Calculated properties

* sodium lanthanum titanate (R32): DD-r2SCANH with spin-orbit coupling calculated energy band gap 4.0 eV
* Br1 Ga1 Se1 (P2_1/c): DD-r2SCANH with spin-orbit coupling calculated energy band gap 4.2 eV